First-principles data

Si(111), with one H on each top Si atom, then modified (H replaced by I: 2.6 per nm²), recoil ejection of SiI from the surface, kick along the outward normal to the group SiI as a whole, which has 3 Si-Si bonds to the surface and whose Si lies 2.48 Å below the highest atom, 1.15 nm² cell at 0 K, one trajectory after a recoil of 29.13 eV by r2SCAN molecular dynamics => ejection angle from the surface normal as the Si clears the surface 5 degrees, lateral translational energy of Si upon detachment from the surface 0.00 eV, substrate kinetic energy as the silicon atom escapes from the surface 1.02 eV, maximum displacement magnitude among slab atoms when the Si recoil has just cleared the surface 0.24 Å
aminated monoclinic HfO2(001), with 3.8 bridging NH2 and 3.8 bridging OH per nm², then modified (added HF: 0.9 per nm²), recoil ejection of Hf(NH3) from the surface, Hf(NH3) launched outward along the surface normal with 19.27 eV, all its atoms moving at one velocity, 5 Hf-O and 1 Hf-F surface bonds, Hf 2.72 Å below the highest atom, 1.06 nm² cell at 0 K, single run by r2SCAN molecular dynamics (remark: may be off, as the trajectory didn't conserve energy well) => polar emission angle of HfFO(OH) on clearing the surface 42 degrees, lateral center-of-mass kinetic energy of HfFO(OH) upon detachment from the surface 0.78 eV, internal kinetic energy E_kin,int of HfFO(OH) on clearing the surface 0.74 eV, total kinetic energy of the slab atoms at the moment the HfFO(OH) comes clear 5.69 eV, greatest atomic displacement in the substrate at the instant the recoiling HfFO(OH) escapes 3.04 Å